{"formula": "ZrTiSe6", "sg": "P-1", "case": "on the lattice of ZrTiTe6", "xc": "HSE06+D3(BJ)", "theoretical minimum vertical band gap [eV]": 1.244}
{"formula": "K2ScInO4", "sg": "P-6m2", "xc": "r2SCAN meta-GGA", "theoretical minimum vertical band gap [eV]": 3.084}
{"formula": "Sn3W2S2Se8", "sg": "P3m1, trigonal", "xc": "rev-vdW-DF2", "average DOS within approximately ±0.4 eV of the Fermi level [states/eV per atom]": 0.314}
{"formula": "HfSc2MgO6", "sg": "R3, rhombohedral", "xc": "MACE-MPA-0 (machine-learned potential)", "Hill-averaged shear modulus GH [GPa]": 78.32, "modulus of elasticity (Hill average) [GPa]": 200.8, "elastic stiffness constant C11 [GPa]": 280.5, "elastic stiffness constant C12 [GPa]": 124.0, "elastic stiffness constant C13 [GPa]": 90.11, "elastic stiffness constant C33 [GPa]": 227.5}
{"formula": "ZrVCN", "sg": "R3m, rhombohedral", "case": "-0.5% uniaxial strain along [0001]", "xc": "DFT (PBEsol)", "average DOS within approximately ±0.2 eV of the Fermi level [states/eV per atom]": 0.441, "mean carrier speed at the Fermi energy [10⁵ m/s]": 4.106, "strain energy Es [meV/atom]": 0.337, "uniaxial stress (+ tensile, − compressive) [GPa]": -2.063}
{"formula": "Al2CuIr", "sg": "Cmme, orthorhombic", "xc": "DFT (PBEsol)", "volume per atom [Å³ per atom]": 13.2}
{"formula": "ScPdAs2", "sg": "P4/nmm", "xc": "PET-OMat-S (machine-learned potential)", "minimum optical phonon frequency ω_min at the Γ point (imaginary modes negative) [cm⁻¹]": 42.90}
{"formula": "NiPtFeMn", "sg": "Pmmm, orthorhombic", "xc": "DFT (PBEsol)", "lattice constant a [Å]": 3.639, "lattice constant b [Å]": 3.661, "unit cell dimension c [Å]": 3.679, "density [g/cm3]": 12.35, "⟨dNN⟩ [Å]": 2.581}
{"formula": "Fe5BSi2", "sg": "I4/mcm", "xc": "DFT-LDA", "average DOS within approximately ±0.4 eV of the Fermi level [states/eV per atom]": 1.038, "spin polarisation near the Fermi level [%]": -33.31, "max. atomic spin moment ms [μB]": 1.750}
{"formula": "Fe3Ce2LaGe9", "sg": "Fmm2, orthorhombic", "case": "+1.5% biaxial strain in the (001) plane, other dimensions held", "xc": "r2SCAN meta-GGA", "⟨dNN⟩ [Å]": 2.462, "minimum first-shell distance around Ge [Å]": 2.256, "longest Ge–neighbour distance in the first coordination sphere [Å]": 2.356}
{"formula": "V2Ta2NiCo6", "sg": "P3m1, trigonal", "case": "-1.5% biaxial strain in the (0001) plane", "xc": "r2SCAN meta-GGA", "average DOS within approximately ±0.4 eV of the Fermi level [states/eV per atom]": 0.814, "strain energy Es [meV/atom]": 8.547, "average in-plane stress (tensile positive) [GPa]": -7.610}
{"formula": "AlGaY2N4", "sg": "C2/m, monoclinic", "case": "+0.5% uniaxial strain along [010]", "xc": "PET-OMAD-S (machine-learned potential)", "volume per atom [Å³ per atom]": 11.5}